Computed values

| Compound | Space group | System | Theory | Result | experiment |
|---|---|---|---|---|---|
| GeO6Si2 | #21 | - | r²SCAN | a-axis lattice constant 5.119 Å; unit-cell edge length b 9.025 Å; length of lattice vector c 5.658 Å; mass per unit volume 2.856 g/cm3; average nearest-neighbour interatomic distance 1.623 Å; minimum first-shell coordination distance d_min of Ge 1.727 Å | - |
| AgO4Y2 | #139 | under 8 GPa pressure | GGA-PBEsol | a-axis lattice constant 3.950 Å; length of lattice vector c 11.10 Å; mass per unit volume 6.704 g/cm3; average nearest-neighbour interatomic distance 2.129 Å; minimum first-shell coordination distance d_min of Y 2.245 Å; maximum first-shell Y–neighbour separation r_max 2.245 Å | - |
| 2H-tin(IV) sulfide | - | (0001) biaxial strain, ε = -1% | PBE+D3(BJ) | a-axis lattice constant 3.633 Å; length of lattice vector c 5.829 Å; mass per unit volume 4.556 g/cm3; average nearest-neighbour interatomic distance 2.574 Å; minimum first-shell coordination distance d_min of Sn 2.574 Å; maximum first-shell Sn–neighbour separation r_max 2.574 Å | unstrained SnS2 (CdI2 type, P-3m1): a = 3.646, c = 5.88 Å; unstrained SnS2 (hexagonal, P-3m1): density = 4.5 g/cm³ |
| cuprite dicopper oxide | - | - | GGA-PBEsol | a-axis lattice constant 4.232 Å; mass per unit volume 6.270 g/cm3; average nearest-neighbour interatomic distance 1.833 Å; minimum first-shell coordination distance d_min of Cu 1.833 Å; maximum first-shell Cu–neighbour separation r_max 1.833 Å | a = 4.26 Å (cubic), density = 6.1047 g/cm³ (cuprite, 299 K, X-ray density) |